Computed values

Calculations on rutile TiO2 ((111) film strained 25% of the way to the lattice of IrO2, space group C2/m, the ideal rutile cell's axes a ≤ b) with PBEsol on r2SCAN+rVV10 geometries (remark: this method missed its lab check; its symmetry isn't settled) yield an optical permittivity along a of 7.39, an optical permittivity along b of 7.39 and an optical permittivity along c of 8.80.

Calculations on rutile TiO2 with 1 Ti replaced by Y and 1 interstitial hydrogen in a supercell of 8 formula units (lowest arrangement found, stress-free, space group P1, the ideal rutile cell's axes a ≤ b) with LDA (remark: the same calculation in PBEsol on the r2SCAN+rVV10 structure missed its lab check) yield an optical permittivity along a of 6.38, an optical permittivity along b of 6.44 and an optical permittivity along c of 7.20.

With PBEsol on r2SCAN+rVV10 geometries, we obtain for RP-phase Sr2HfO4 (stress-free, space group P42/ncm, the ideal Ruddlesden-Popper cell's axes a ≤ b) (remark: this method missed its lab check) an optical permittivity along a of 4.09, an optical permittivity along b of 4.09 and an optical permittivity along c of 4.09.

Calculations on perovskite SrTiO3 with 1 La for Sr and 1 Al for Ti in 4 formula units (lowest arrangement found, (001) film at -2% biaxial strain, space group P2, pseudocubic axes a ≤ b) with LDA (remark: the same calculation in PBEsol on the r2SCAN+rVV10 structure missed its lab check; for one orientation of the dopants) yield an optical permittivity along a of 5.67, an optical permittivity along b of 5.80 and an optical permittivity along c of 5.66.

With PBEsol, we obtain for the 4-formula-unit SrTiO3 perovskite supercell with 1 Ba substituted for Sr ((001) film at -2% biaxial strain, space group Cmm2, pseudocubic axes a ≤ b) (remark: the same calculation in PBEsol on the r2SCAN+rVV10 structure missed its lab check; for one orientation of the dopants) an optical permittivity along a of 6.25, an optical permittivity along b of 6.20 and an optical permittivity along c of 5.55.

Calculations on rutile TiO2 with 2 Al for Ti and 1 O vacancy in 16 formula units (lowest arrangement found, (001) film at +1% biaxial strain, space group Cm, the ideal rutile cell's axes a ≤ b) with PBEsol on r2SCAN+rVV10 geometries (remark: this method missed its lab check; the rutile cell can't hold a distortion that may lower it) yield an optical permittivity along a of 6.13, an optical permittivity along b of 6.13 and an optical permittivity along c of 7.66.

With PBEsol on r2SCAN+rVV10 geometries, we obtain for TiO2:Al,Ta (rutile, 1 Al_Ti + 1 Ta_Ti in 8 f.u.) (lowest arrangement found, (110) film clamped to the lattice of MoO2, space group Cm, the ideal rutile cell's axes a ≤ b) (remark: this method missed its lab check; for one orientation of the dopants) an optical permittivity along a of 5.97, an optical permittivity along b of 5.97 and an optical permittivity along c of 7.23.

Calculations on the 8-formula-unit SrTiO3 perovskite supercell with 6 Ca substituted for Sr (one quasi-random cell, stress-free, space group P42mc, pseudocubic axes a ≤ b ≤ c) with PBEsol on r2SCAN+rVV10 geometries (remark: this method missed its lab check) yield an optical permittivity along a of 6.09, an optical permittivity along b of 6.09 and an optical permittivity along c of 5.69.

Calculations on a (100) superlattice of rutile TiO2 and HfO2 (5 and 1 cation planes in turn, stress-free, space group P2, the ideal rutile cell's axes) with PBEsol on r2SCAN+rVV10 geometries (remark: this method missed its lab check; the rutile cell can't hold a distortion that may lower it) yield an optical permittivity along a of 6.85, an optical permittivity along b of 6.93 and an optical permittivity along c of 8.00.

Calculations on the 8-formula-unit SrTiO3 perovskite supercell with 1 Mg substituted for Sr (stress-free, space group Amm2, pseudocubic axes a ≤ b ≤ c) with LDA (remark: the same calculation in PBEsol on the r2SCAN+rVV10 structure missed its lab check) yield an optical permittivity along a of 6.12, an optical permittivity along b of 5.81 and an optical permittivity along c of 5.81.

Calculations on perovskite KTaO3 ((001) film at +2% biaxial strain, space group Amm2, pseudocubic axes a ≤ b) with LDA (remark: the same calculation in PBEsol on the r2SCAN+rVV10 structure missed its lab check) yield an optical permittivity along a of 5.14, an optical permittivity along b of 5.14 and an optical permittivity along c of 5.34.

Calculations on a (100)-oriented TiO2/SnO2 superlattice in the rutile structure (3 and 3 cation planes in turn, stress-free, space group P2, the ideal rutile cell's axes) with PBEsol (remark: the same calculation in PBEsol on the r2SCAN+rVV10 structure missed its lab check) yield an optical permittivity along a of 5.32, an optical permittivity along b of 5.60 and an optical permittivity along c of 5.98.

With PBEsol on r2SCAN+rVV10 geometries, we obtain for anatase TiO2 with 1 Al for Ti and 1 P for Ti in 8 formula units (lowest arrangement found, stress-free, space group P1, the ideal anatase cell's axes a ≤ b) (remark: this method missed its lab check) an optical permittivity along a of 5.70, an optical permittivity along b of 5.30 and an optical permittivity along c of 5.15.

Calculations on rutile TiO2 with 2 Al for Ti and 1 O vacancy in 8 formula units (one quasi-random cell, stress-free, space group Cm, the ideal rutile cell's axes a ≤ b) with PBEsol (remark: the same calculation in PBEsol on the r2SCAN+rVV10 structure missed its lab check) yield an optical permittivity along a of 5.72, an optical permittivity along b of 5.72 and an optical permittivity along c of 6.31.

Calculations on anatase TiO2 with 1 Sn for Ti in 8 formula units ((001) film at -2% biaxial strain, space group P-42m, the ideal anatase cell's axes a ≤ b) with PBEsol (remark: the same calculation in PBEsol on the r2SCAN+rVV10 structure missed its lab check) yield an optical permittivity along a of 6.32, an optical permittivity along b of 6.32 and an optical permittivity along c of 5.81.

With PBEsol, we obtain for Ruddlesden-Popper-type Sr2TiO4 with hafnium substituting for 2 of the titanium atoms in 4 formula units (lowest arrangement found, stress-free, space group P21/c, the ideal Ruddlesden-Popper cell's axes a ≤ b) (remark: the same calculation in PBEsol on the r2SCAN+rVV10 structure missed its lab check) an optical permittivity along a of 4.54, an optical permittivity along b of 4.54 and an optical permittivity along c of 4.47.